the gas-phase electron-impact dissociative ionization MoCl5(SH) + e⁻ → MoCl4(SH)⁺ (weakly bound complex) + Cl + 2e⁻ was studied in PBE0-D3(BJ)//ωB97X-D3(BJ) (remark: not checked against measurements), where its thermodynamic threshold (T = 0 K) equals 9.39 eV.

The 36 Zn atoms in amorphous In-Zn oxide (In:Zn = 1:1) (defect-free, quenched sample 4) was studied in LAK on r2SCAN geometries (remark: such values missed their lab check; a learned potential made the glass), where its mean absolute ⁶⁷Zn quadrupolar coupling constant C_Q over all sites equals 22.0 MHz, its ⟨abs(C_Q)⟩ of ⁶⁷Zn over the 32 sites with 4 Zn–O bonds each equals 22.2 MHz and its ⟨abs(C_Q)⟩ of ⁶⁷Zn over the 4 sites with 5 Zn–O bonds each equals 20.8 MHz.

Within r2SCAN+rVV10, a free-standing (-111) film of 5 cation layers cut from monoclinic (P21/c) Hf0.5Zr0.5O2 (Hf and Zr in alternate planes, 2×1 cell, bare) (remark: not checked against measurements; the k-mesh can miss a band edge) is found to have an electron affinity (EA) based on the bulk conduction band edge, averaged over the top and bottom surfaces of 2.94 eV.

Within rev-vdW-DF2 on r2SCAN+rVV10 geometries, one He atom in hydrogenated amorphous silicon carbide (a-SiC:H, 42 at.% H, Si40C44H60 cell) (remark: not checked against measurements; the glass is a bond-switching model) is found to have a median permeation activation energy EP (5 cells, maximum along the most favorable pathway through the glass, measured from the free gas) of 0.61 eV and a migration barrier from the lowest-energy site to the highest saddle point on the most favorable path through the glass, median across 5 simulation cells of 0.64 eV.

Within r2SCAN+rVV10, the band of the twist of BH2 bonded to two Ge (mixed with the wag of H bonded to B and Ge; one mode per cell) at the reacting site after the step B2H6(g) → BH3* + BH3(g) (at the two atoms of one dimer (bare Ge and bare Ge)) on otherwise H-covered Si(001)-2×1, with its top layer of Ge (2.4 nm² cell) (remark: the product may have lower forms) is found to have a harmonic wavenumber of 933 cm^-1 and a harmonic wavenumber with deuterium substituted for hydrogen of 670 cm^-1.

an isolated K⁰–Ta⁰ atom pair (lowest electronic state found) was studied in scalar-relativistic r2SCAN, where its highest occupied molecular orbital (HOMO) energy at r = 2.2 Å equals -2.91 eV, its highest occupied molecular orbital (HOMO) energy at r = 2.4 Å equals -2.88 eV, its highest occupied molecular orbital (HOMO) energy at r = 2.6 Å equals -2.76 eV and its highest occupied molecular orbital (HOMO) energy at r = 2.8 Å equals -2.62 eV.

Within RPBE//rev-vdW-DF2, the splitting of adsorbed N2 into 2 adsorbed nitrogen atoms on the molybdenum (110) surface carrying 12.5 NH species per square nanometer (1.12 nm² cell) (remark: the layer rearranges into a higher form than its reference, and a lower one may exist) is found to have an activation energy from the adsorbed reactant of 1.62 eV, an activation energy of the reverse reaction from the separately adsorbed products of 2.75 eV, an ETS relative to the gas-phase reactant of 1.63 eV and a coverage-induced shift of the transition-state energy from its clean-surface value, both relative to the gas phase of 1.82 eV.

Within rev-vdW-DF2, the surface reaction CNH_ads → NH_ads + C_ads at the Si-terminated (111) surface of NiSi2 (remark: not checked against measurements) is found to have a surface reaction energy ΔE, each adsorbate in its own cell of 0.96 eV.